- monoclinic W5Mo4 (space group C2/m, no. 12): DFT-PBEsol near-Fermi-level density of states (DOS, window half-width ≈ 0.2 eV) 0.511 states/eV per atom
- trigonal Pt3S4Se2 (space group P3m1, no. 156): DFT-HSE06 computed bandgap energy 0.77 eV
- rhombohedral CdIn4Sb4S (space group R3m, no. 160): DFT-PBEsol (remark: without LO-TO splitting) highest Γ-point phonon frequency 287 1/cm
- tetragonal Mg2AuSn (space group P4/mmm, no. 123): DFT (LDA) (remark: doubtful) near-Fermi-level density of states (DOS, window half-width ≈ 0.2 eV) 0.311 states/eV per atom
- rhombohedral Ca2ScIO6 (space group R3, no. 146): DFT-HSE06 mean atomic volume 13.2 Å³ per atom
- rhombohedral MgSn4Se5 (space group R-3m, no. 166), biaxially strained by -0.5% in the (0001) plane: DFT-HSE06 near-Fermi-level density of states (DOS, window half-width ≈ 0.2 eV) 0.020 states/eV per atom, strain energy 0.353 meV atom⁻¹, mean in-plane normal stress in the tension-positive convention -0.422 GPa
- orthorhombic TaNbAsP (space group Pmm2, no. 25), biaxially strained by -2% in the (001) plane: HSE12s computed bandgap energy 0.00 eV
- rhombohedral KB2AsO6 (space group R-3, no. 148): r2SCAN+D3(BJ) (remark: doubtful: it includes the strain energy of another functional's geometry) E_f -2.12 eV/atom
- orthorhombic Ga4N2AsSb (space group Pmm2, no. 25): BEEF-vdW mean atomic volume 19.6 Å³ per atom
- tetragonal ZnBeSe2 (space group I-42d, no. 122), +1.5% shear deformation between [110] and [001]: DFT-r2SCAN mean distance to the closest neighbouring atom 2.291 Å, shortest center-to-vertex distance in the Zn coordination polyhedron 2.439 Å, maximum first-shell bond length around zinc 2.450 Å
- Sc2Se3 (space group P21/m): LAK computed bandgap energy 1.57 eV; vs lab value: Sc2Se3 (Fddd): band gap = 2.13 eV
- monoclinic SrAl2O4 (space group C2, no. 5), biaxially strained by +1.5% in the (010) plane: DFT-r2SCAN a-axis lattice constant 9.109 Å, lattice parameter b 5.000 Å, unit-cell parameter c 8.629 Å, density 3.482 g/cm3, mean distance to the closest neighbouring atom 1.863 Å, shortest center-to-vertex distance in the Sr coordination polyhedron 2.520 Å
- pseudobrookite-type Al2TiO5, ε_[010] = +2.4%, uniaxial: r2SCAN+D3(BJ)-ATM orientationally averaged electronic relative permittivity ε_r,∞ 3.862, directionally averaged long-wavelength refractive index 1.965; vs lab value: unstrained Al2TiO5 (orthorhombic, Cmcm): refractive index = 2.04 (at 589 nm, greatest principal value)
- tetragonal Au2Bi2O2SSe (space group P4mm, no. 99): DFT (LDA) E_f -0.65 eV/atom
- hexagonal HfPd2Si (space group P63/mmc, no. 194): DFT-PBEsol intrinsic resistivity at 300 K 37.4 uOhm cm
- hexagonal SnFe3Ge2 (space group P6/mmm, no. 191): DFT-HSE06 computed bandgap energy 0.00 eV
- cubic IrRhZnGa (space group F-43m, no. 216): DFT-r2SCAN electron-phonon coupling constant λ 0.111, electron mean free path (EMFP) at room temperature 38.15 nm
- delafossite YCuO2 (space group R-3m, no. 166), +1.5% shear deformation between [11-20] and [1-100]: DFT-PBEsol (remark: without LO-TO splitting) highest Γ-point phonon frequency 674 1/cm
- orthorhombic CdSiPSb (space group I212121, no. 24), constrained to the CdSiPAs lattice: DFT-PBEsol computed bandgap energy 0.43 eV
- V2Ru2PtAu3 (space group Fmmm): DFT-PBEsol total magnetic moment per atom 0.19 μ_B/atom
- orthorhombic LaSc2AlN4 (space group Pmmm, no. 47): SevenNet-0 (machine-learned potential) E_f -1.45 eV/atom
- tetragonal CsRbSr2P2 (space group P4mm, no. 99): DFT-PBEsol lowest optical phonon frequency at Γ (imaginary shown as negative) 30.11 1/cm
- In2Al2PSb3 (space group P3m1): DFT-HSE06 computed bandgap energy 0.27 eV
- CaLaIr (space group P3m1): DFT-HSE06 (remark: without LO-TO splitting) highest Γ-point phonon frequency 180 1/cm